Simulation summary

[DFT-r2SCAN] CdSe (space group F4̄3m), (111) surface plane, Se atom 0.01 Å beneath the outermost atom on one side of a stepped slab, thickness 21.2 Å, in-plane cell 8.67 Å × 8.67 Å, cell angle 60° (remark: may depend on the slab's thickness): partial charge from Bader analysis = -0.69 e, shortest Se-Cd interatomic distance = 2.561 Å
[DFT-r2SCAN] SrF₂ (space group Fm3̄m), (110) surface plane, CaF2-type, 16.4 Å thick slab, stepped surface, surface cell 4.09 Å × 11.58 Å, topmost F: partial charge from Bader analysis = -0.87 e, shortest F-Sr interatomic distance = 2.492 Å
[DFT-r2SCAN] TiGe2 (space group Fddd), (001) surface, C54 structure, axes b < a < c, 17.5 Å slab, cut between atomic planes 2.19 Å apart, with Ti and Ge outermost on both sides, reconstructed in a cell of 5.04 × 8.63 Å, for the outermost Ge atom (remark: the slab may have begun to change phase, so it may depend on the thickness): partial charge from Bader analysis = -0.78 e, minimum Ge-Ge distance = 2.404 Å
[DFT-r2SCAN] ZrB₂ (space group P6/mmm), (112̄0) surface plane, stepped AlB₂-type slab (15.8 Å thick, 5.49 × 7.10 Å lateral cell), one of its two surfaces, Zr at 0.85 Å depth below the top atom: partial charge from Bader analysis = 1.62 e, shortest Zr-B interatomic distance = 2.516 Å
[DFT-r2SCAN] BeSe (space group F4̄3m), (111) surface plane, Be atom 1.00 Å beneath the outermost atom on one side of a stepped slab, thickness 20.9 Å, in-plane cell 7.31 Å × 7.31 Å, cell angle 60° (remark: may depend on the slab's thickness): partial charge from Bader analysis = 1.61 e, shortest Be-Se interatomic distance = 2.17 Å
[DFT-r2SCAN] IrSi (space group Pnma), (100) surface plane, MnP-type structure, axes b < a < c, 16.6 Å slab, with a stepped cut in a cell of 6.50 × 7.06 Å at 63°, on one of the slab's two faces, for the Ir atom 1.49 Å below the outermost atom: partial charge from Bader analysis = -1.54 e, shortest Ir-Si interatomic distance = 2.352 Å
[DFT-r2SCAN] AlSb (space group F4̄3m), (111) surface plane, Sb atom 0.84 Å beneath the outermost atom on one side of a stepped slab, thickness 21.4 Å, in-plane cell 8.73 Å × 8.73 Å, cell angle 60° (remark: the clean faces are a reconstruction, which may need heat to form; may depend on the slab's thickness): partial charge from Bader analysis = -1.49 e, shortest Sb-Al interatomic distance = 2.666 Å
[DFT-r2SCAN] AlP (space group F4̄3m), (111) surface plane, Al atom 1.76 Å beneath the outermost atom on one side of a stepped slab, thickness 19.0 Å, in-plane cell 7.74 Å × 7.74 Å, cell angle 60° (remark: may depend on the slab's thickness): partial charge from Bader analysis = 2.10 e, shortest Al-P interatomic distance = 2.325 Å
[DFT-r2SCAN] MoP (space group P6̄m2), (0001) surface plane, WC-type structure, 15.9 Å slab, cut between atomic planes 1.59 Å apart, with P outermost on one side and Mo on the other, reconstructed in a cell of 6.47 × 6.47 Å at 60°, on the side cut with P outermost, for the Mo atom 1.57 Å below the outermost atom: partial charge from Bader analysis = 0.78 e, shortest Mo-P interatomic distance = 2.435 Å